Simulation summary

When Fe2Pd3Cu (#123) is calculated with DFT-r2SCAN, the local magnetic moment on Fe is 3.31 μ_B.
When Cs2LiTaSe4 (#70) is calculated with r2SCAN+rVV10, the E_form is -1.33 eV/atom.
When AsI3F6 (#2) is calculated with r2SCAN+rVV10, the band gap pressure coefficient is -108 meV/GPa, the theoretical ∂Eg/∂(ln V) is 1.32 eV, the theoretical slope of the minimum direct gap vs. ln(V/V0) is 0.43 eV and the modulus of hydrostatic compression is 12.2 GPa.
When MnH2Cl2 (#12) is calculated with DFT-HSE06, the theoretical energy gap is 4.63 eV.
We ran r2SCAN+U shifted to the HSE06 gap on chromium(III) sulphate (#148) and found that its RI (long-wavelength limit) is 1.72, its clamped-ion dielectric permittivity ε(∞) is 2.95, its refractive index at 589 nm is 1.74, its static electronic birefringence is 0.002, its birefringence at a wavelength of 589 nm is 0.002 and its Abbe value is 38.
We ran r2SCAN+rVV10 on FeGeOSe (#29) and found that its mean Bader atomic volume of iron is 11.7 Å^3, its mean Bader atomic volume of germanium is 20.6 Å^3, its mean Bader atomic volume of oxygen is 12.2 Å^3 and its mean Bader atomic volume of selenium is 28.5 Å^3.
When Ti2VS4 (#12) is calculated with DFT-r2SCAN, the d ln M/d ln V is 1.99 and the modulus of hydrostatic compression is 81.6 GPa.
When Ca6Sn2NS (#225) is calculated with r2SCAN+rVV10, the interband part of Im ε(ω) at a photon energy of 0.5 eV is 8.3, the interband part of Im ε(ω) at a photon energy of 0.75 eV is 3.8, the interband part of Im ε(ω) at a photon energy of 1 eV is 2.3, the interband part of Im ε(ω) at a photon energy of 1.25 eV is 1.2, the interband part of Im ε(ω) at a photon energy of 1.5 eV is 0.62 and the interband part of Im ε(ω) at a photon energy of 2 eV is 4.0.
We ran DFT-r2SCAN on Zr2Zn2Ga (#12) and found that its mean Bader charge on zirconium atoms is 1.35 e, its mean Bader charge on zinc atoms is -0.93 e and its mean Bader charge on gallium atoms is -0.84 e.
We ran DFT-r2SCAN on Ta6Mo5Sn (#71) and found that its reflectance trough wavelength is 440 nm and its minimum reflectance of the dip is 53 %.
We ran DFT-r2SCAN on NbCo2Ir (#123) and found that its μ_0M_s is 0.36 T and its spin polarization ratio at the Fermi level is -63 %.
When Cs2OsO5 (#42) is calculated with DFT-HSE06, the theoretical energy gap is 3.09 eV.